formula & space group & method & result \\
\hline
Na2Zn2CSe & P4mm & PET-OMat-S (machine-learned potential) & lowest ω$_{opt}$(Γ) (< 0 if imaginary) 47.59 cm^-1 \\
In$_2$Al$_5$AsSb$_4$P$_2$ & Cm & PBE+D3(BJ) & calculated VBM–CBM gap 0.63 eV \\